First-principles data

a-Ta3N5, reaction Ta-N + H2O → Ta-OH + H-N of one molecule with one Ta-N bond, at one 2.06 Å bond picked for a low transition state, with the attacked Ta bonded to 6 N, and the leaving N to 3 Ta at angles of 103° and 119° to the bond by r2SCAN+rVV10 (remark: barely checked against measurements; a learned potential made the glass; other bonds change too; probably about 0.2 eV too low, to judge by coupled cluster on molecules; the search is unsure in glasses with a metal; the attacked bond doesn't fully break) → transition-state energy (relative to the free gas and the empty glass) -0.29 eV